DFT results

| crystal | system | theory | remark | result |
|---|---|---|---|---|
| Pca2₁ Hf0.5Zr0.5O2 with 3.12% Gd on cation sites and 1.56% F on anion sites | zero external stress, single Zr16Hf15GdO63F SQS cell, lowest-lying free (unconstrained) switching path found, 32-f.u. cell | HSE06 on r2SCAN+rVV10 geometries | not checked against measurements | polarization switching barrier 65.3 meV per formula unit |
| In2O3 (Ia-3) with Ge on 6.25% of the In sites (1.9×10²¹ cm⁻³) | periodic array of neutral dopants, site beside 6 O, at the undoped r2SCAN lattice, site symmetry -3 | r²SCAN | the same calculation in HSE06 missed its lab check; another form is close in energy, and other methods may prefer it | SOC-induced change in the optical effective mass (undoped host, rigid-band approximation, same electron concentration) 0.0 % |
| polar orthorhombic (Pca21) HfO2 with Si on 9.38% of the cation sites | stress-free, one quasi-random Hf29Si3O64 cell | r2SCAN+rVV10 | not checked against measurements; the polar phase is strongly distorted | computed band gap (counting any defect levels) 4.99 eV |
| H-terminated 4H-SiC(0001) with bilayer steps | reaction H* + H* → H2(g) (recombinative desorption) at two neighbouring atoms of a step's edge (C-H and C-H), surface supercell of 2.62 nm² | ωB97M-V//r2SCAN+rVV10 | r2SCAN+rVV10 missed its lab check on barriers; a higher saddle may lie on the way; a spin crossing wasn't calculated; its electronic state is in doubt; the saddle covers only part of the step | E_a,rev (from adsorbed products) 0.53 eV |
| extra K atom in organosilicate glass (SiCOH) with CH2 as a quarter of its bridges | electron chemical potential at midgap | r2SCAN+rVV10 on r2SCAN geometries | not checked against measurements; the glass is a bond-switching model | energetically favoured charge state 1 e |
| an isolated pair of neutral Cu and Nb atoms | lowest electronic state found, head-on collision, by centre-of-mass energy | scalar-relativistic ωB97M-V | not checked against measurements | minimum internuclear distance at a collision energy of 1 eV 1.856 Å; minimum internuclear distance at a collision energy of 3 eV 1.728 Å; minimum internuclear distance at a collision energy of 10 eV 1.511 Å; minimum internuclear distance at a collision energy of 30 eV 1.284 Å; minimum internuclear distance at a collision energy of 100 eV 1.030 Å; minimum internuclear distance at a collision energy of 300 eV 0.809 Å |
| the gas-phase ion-pair formation e⁻ + FeH(CO)2 → FeH(CO)⁻ + CO⁺ + e⁻ | - | B2GP-PLYP-D3(BJ)//ωB97X-D3(BJ) | not checked against measurements; a ground state's spin is unsure; spin-contaminated | thermochemical threshold E_th(0 K) 14.16 eV |
| amorphous multicomponent oxide with In, Ga and Zn cations in a mole ratio of 2:3:1 | Zn atom (bonded to 4 O; 3.22 Å from the defect) at an O vacancy holding one H (charge -1; as H on metal; the missing O was bonded to 1 In and 2 Ga; nearest metals Ga at 2.0 Å, In at 2.1 Å, Ga at 2.2 Å, Ga at 2.6 Å and Ga at 3.4 Å) | r²SCAN | such values missed their lab check; a learned potential made the glass; it may ionize in a larger cell; metals trap two of the electrons, and in HSE06 such forms are almost never as stable as charge +1 | nuclear quadrupole coupling constant C_Q of ⁶⁷Zn 16.8 MHz; EFG asymmetry parameter η 0.28 |
| splitting of CH3C(C)CCH* into co-products CH3CC* and CHC* on the (0001) face of ruthenium | - | RPBE//rev-vdW-DF2 | - | E_a from the adsorbed reactant 1.33 eV |
| Cu2O(100) with 5.6 bridging OH per nm² (a model of copper's native oxide) | MoCl5 adsorbed, 1.43 nm² cell, gas at 10 Pa | transition-state theory on rev-vdW-DF2//r2SCAN+rVV10 | not checked against measurements; an electron probably moves on adsorption; includes a rearrangement of the surface | lg θ_eq for molecular adsorption at 250 °C, with no reactions considered 0.0 |
| amorphous multicomponent oxide with In, Ga and Zn cations in a mole ratio of 4:1:1 | In atom (bonded to 6 O; to 5 O without the defect; 3.32 Å from the defect) at interstitial H (charge +1; as a hydroxyl; nearest metals Zn at 2.3 Å, In at 2.6 Å, Ga at 2.7 Å, In at 2.7 Å and In at 2.9 Å) | HSE06 on r2SCAN geometries | such values missed their lab check, which had only other elements; a learned potential made the glass; includes a lasting rearrangement of the glass | ¹¹⁵In nuclear quadrupole coupling constant (C_Q) 275 MHz |
| SiClOCH3(ads) → SiOCH3(ads) + Cl(ads) on Si-terminated NbSi2(10-12) | - | optB88-vdW//rev-vdW-DF2 | the same calculation in rev-vdW-DF2 missed its lab check | E_a from the adsorbed reactant 0.52 eV |
| gas-phase dissociative ionization e⁻ + PH2(NEt2) → PH(NEt2)⁺ + H + 2 e⁻ | - | PBE0-D3(BJ)//ωB97X-D3(BJ) | not checked against measurements | thermochemical threshold E_th(0 K) 9.54 eV |
| the gas-phase abstraction IrF6 + CH3 → IrF5 + CH3F | - | r2SCAN-D4//ωB97X-D3(BJ) | the same calculation in ωB97M-V missed its lab check on transition metals' reaction enthalpies; a ground state's spin is unsure; strong spin-orbit coupling is left out | Δ_rH(298 K) -56.1 kJ mol⁻¹ |
| reaction TaI5* + Al* → TaI4* + AlI* on Al-terminated Al3Ta(110) | - | harmonic transition-state theory on r2SCAN+rVV10//rev-vdW-DF2 | the same calculation in rev-vdW-DF2 missed its lab check on barriers; the surface itself rearranges; close to its periodic image, so may depend on the cell's size | log10(k_rev/s⁻¹) at 300 °C, per site at unit coverages 3.6 |
| the gas-phase reaction ScBr3 → ScBr2 + Br | - | r2SCAN+rVV10//PBE0-D3(BJ) | not checked against measurements | Δ_rH(298 K) 436.2 kJ mol⁻¹ |